Computed values

compound	space group	theory	result
tetragonal MnPt6Sb	#123	r2SCAN + SOC	μ_orb of Mn (spins ∥ c) 0.027 μ_B; m_orb(Mn) for M ∥ [110] 0.026 μ_B
Fe2Rh	Cmcm	r2SCAN + SOC	orbital moment per Rh atom (M ∥ a) 0.068 μ_B; μ_orb of Rh (spins ∥ b) 0.064 μ_B
orthorhombic FePd6Pt5	#71	r2SCAN + SOC	μ_orb of Fe (spins ∥ c) 0.056 μ_B; orbital moment per Fe atom (M ∥ a) 0.052 μ_B
monoclinic MnNb4Ru5	#12	r2SCAN + SOC	Mn orbital moment for magnetization along [0.78 0 1] 0.022 μ_B; μ_orb of Mn (spins ∥ b) 0.022 μ_B